α-Al2O3 in R-3c, Ta on Al's site, neutral, 2 unpaired electrons by DFT-r2SCAN -> off-centre shift of tantalum relative to the lattice site 0.08 angstrom